Calculations on MnO₇P₂Zn [P2₁/c] (at 600 K) with r2SCAN+U yield a wavenumber below which modes carry 50% of the heat in a polycrystal with 100 nm grains of 64 1/cm and a wavenumber below which modes carry 90% of the heat in a polycrystal with 100 nm grains of 350 1/cm.

Calculations on CdCu₂S₄Si [I-42m] with r2SCAN with spin–orbit coupling yield an intrinsic carrier conc. (T = 900 K) of 1.5e+16 per cm³.

Calculations on Cd₂HgO₃ [Imm2] with DFT (r2SCAN) (remark: without LO-TO splitting) yield a highest Γ-point phonon frequency of 457 1/cm.

Calculations on Ni₂O₆SbSc [R3] (at 600 K) with r2SCAN+U yield a median mean free path of heat carriers of 38 nm, a median group velocity of heat-carrying phonons of 3.7 km s⁻¹ and a median relaxation time of heat-carrying phonons of 8.0 ps.